crystal  symmetry  system  method  remark  result
FeNi2InC  P4/mmm  neutral In vacancy, 30-atom cell  DFT (r2SCAN)  not the ground state  DOS within ~0.4 eV of EF 0.611 states/eV per atom; spin polarization around the Fermi energy -7.54 %
Sr2ZnHg2Al  P-6m2  -  AM05  -  DOS within ~0.4 eV of EF 0.565 states/eV per atom
TaCo2  Fd-3m  Re replacing Ta (Re_Ta), site fraction 1/8  DFT (r2SCAN)  -  DOS within ~0.4 eV of EF 1.182 states/eV per atom; spin polarization around the Fermi energy -21.04 %; maximum atom-resolved spin moment 1.418 μB
NaCl-type mercury polonide  -  -  DFT (r2SCAN)  -  DOS within ~0.4 eV of EF 0.552 states/eV per atom
NiBi2O6  Pnnm  neutral native Bi interstitial (Bi_i), 36-site supercell  DFT (r2SCAN)  -  DOS within ~0.4 eV of EF 0.214 states/eV per atom
Ga4Al4N7As  Cm  Hg replacing Al (Hg_Al) (site 3 of 4), Hg doping level: 25%  HISS  doubtful: the k-mesh, or the interpolation on it, may be too coarse  DOS within ~0.4 eV of EF 0.061 states/eV per atom
TiPdGe  P31m  Si replacing Pd (Si_Pd), site fraction 1/9  r2SCAN+SOC  -  DOS within ~0.4 eV of EF 0.637 states/eV per atom
Au6Cu7  R-3m  Ag replacing Au (Ag_Au) (16-fold site), site fraction 1/24  OFR2  -  DOS within ~0.4 eV of EF 0.310 states/eV per atom